PBEsol run on Al2InGaO6 (R3) finished: conduction-band effective mass = 0.31 mₑ
EAM (force field) run on MoCo2Al (Fm-3m), ε_[001] = +3%, uniaxial finished: total energy per atom referenced to zero strain = 0.913 meV per atom, σ (uniaxial, tension positive) = 0.636 GPa